(11$\bar{1}$) Cr$_3$Rh$_7$ surface in C2/m / r²SCAN / surface energy 2.55 J/m²
(112) Sr$_3$Ag$_4$Ga$_4$ surface in Immm / r²SCAN (remark: perhaps lowered by a distortion) / surface energy 0.76 J/m²
(110) CsLa$_2$AgS$_4$ surface in Cmcm / r2SCAN+rVV10 / surface energy 0.65 J/m²
Fe13Rh3 in P4/mmm, (100) surface / r²SCAN / surface energy 2.56 J/m²
Bi3Te2Se2 in C2/m, (001) surface / r2SCAN+rVV10 / surface energy 0.29 J/m²
(221) TaGe surface in P2$_1$3 / GGA-PBEsol / surface energy 2.26 J/m²
Mn3Fe in Immm, (100) surface / r²SCAN / surface energy 1.81 J/m²
(001) MnNi$_3$Ga surface in C2/c / r²SCAN / surface energy 1.74 J/m²